oxygen outdiffusion at silicon-terminated tetragonal WSi2(112), the most weakly bound atom of an adsorbed layer of 9.7 O atoms/nm² (8 per cell), with the others left on the surface, from its most stable site up to 2.15 Å deep to that on the surface | RPBE + harmonic transition-state theory on rescaled rev-vdW-DF2 geometries and vibrations (remark: not checked against measurements; the layer reconstructs the surface, and other reconstructions may be lower; metastable, as a structure with another adatom moved lies lower) | decimal logarithm of the rate constant k in reciprocal seconds at 200 °C 11.3 | decimal logarithm of the rate constant k in reciprocal seconds at 300 °C 11.6 | decimal logarithm of the rate constant k in reciprocal seconds at 400 °C 11.9
isolated neutral La–Hf diatomic system, lowest electronic state found, relative to the separate atoms | scalar-relativistic r2SCAN (remark: not checked against measurements) | pair potential V(r) at r = 0.4 Å 8573.4 eV | pair potential V(r) at r = 0.45 Å 5905.1 eV | pair potential V(r) at r = 0.5 Å 4209.2 eV | pair potential V(r) at r = 0.6 Å 2289.1 eV | pair potential V(r) at r = 0.7 Å 1301.1 eV | pair potential V(r) at r = 0.8 Å 769.4 eV
low-k OSG Si-O scission by F⁻(aq) with NH4⁺(aq) (cluster model Si(CH3)3-OSiH3), 3 further explicit waters, etchant at 1 mol/L, its parts already together, associative path | LC-ωPBE-D3(BJ)/SMD//B3LYP-D4 (remark: this method missed its lab check) | Gibbs free energy barrier at 25 °C (largest rise from the reactants or any preceding minimum) 87.9 kJ mol⁻¹ | common logarithm of the transition-state theory (TST) rate per bond per second with 1 molar pre-associated etchant at 25 °C -2.6
uncovered (110) face of molybdenum, C atom (in C4O4W; bonded to O and W) of the adsorbed product of the step W(CO)5* → W(CO)4* + CO* (earlier: W(CO)6 dissociates at its bond to CO), coverage 0.89 per nm² | RPBE ΔSCF on r2SCAN+rVV10 geometries (remark: its lab check passed, but had no case like this; the product may have lower forms) | C 1s core-level binding energy relative to EF (calibrated against one experimental peak) 285.40 eV
β-Si3N4(0001) (NH2: 6.0 nm⁻², NH: 6.0 nm⁻²), band of the antisymmetric N-H stretch of weakly hydrogen-bonded NH2 bonded to Si (7 modes per cell) at the reacting site before the step N-H* + MoCl5 → N-MoCl4* + HCl, 1.5 nm² cell | r2SCAN+rVV10 (remark: such values missed their lab check in r2SCAN+rVV10; rough for a hydrogen-bonded group) | Morse-corrected vibrational frequency 3441 cm^-1
bare TiN(100) versus amorphous SiO2 with 4.1 OH per nm², initial uptake of tricarbonyl(1,3-cyclohexadiene)ruthenium after the inhibitor bis(dimethylamino)dimethylsilane (100 Pa; a layer with a one-molecule gap in each cell wherever it stays), precursor at 10 Pa | transition-state theory on r2SCAN+rVV10 (no better than guessing on published processes) (remark: this method missed its lab check on sticking probabilities; first steps on ideal surfaces, not a film's selectivity; one patch of a glass that a learned potential made; the limits are for a further step that takes 1 s or no time; the slab has a lower form; this approach missed its lab check on selectivity; uptake on SiO2 may be too high; uptake on TiN(100) is rough) | lower limit of log10(uptake rate on TiN(100) / uptake rate on SiO2) at 150 °C 12.3 | lower limit of log10(uptake rate on TiN(100) / uptake rate on SiO2) at 250 °C 10.2 | lower limit of log10(uptake rate on TiN(100) / uptake rate on SiO2) at 350 °C 8.7 | upper limit of lg(R_TiN(100)/R_SiO2) at T = 150 °C 15.1 | upper limit of lg(R_TiN(100)/R_SiO2) at T = 250 °C 12.0 | upper limit of lg(R_TiN(100)/R_SiO2) at T = 350 °C 12.1
an O dangling bond (backed by one Si) near the interface of SiO2 on Si(001), 3.8 Å into the amorphous SiO2 from interface 1, total charge 0, reaction: O-H + H′2 → O-H′ + HH′ | r²SCAN (remark: one path at one site in one model; the reactants have a lower arrangement; the same calculation in HSE06 missed its lab check) | forward reaction barrier 2.73 eV | ΔE = E_final − E_initial -0.07 eV
HfIr3 (space group Pm-3m), r2SCAN structure | PBEsol + Boltzmann transport with a constant mean free path (remark: the same calculation in r2SCAN missed its lab check) | ordinary Hall coefficient R0 in the weak-field limit at 295 K (negative for electron-like carriers) 1.68 ×10⁻¹⁰ m³/C